formula	symmetry	theory	average DOS within approximately ±0.4 eV of the Fermi level [states/eV per atom]
Sr₂NiCu	R3m	PBEsol	0.692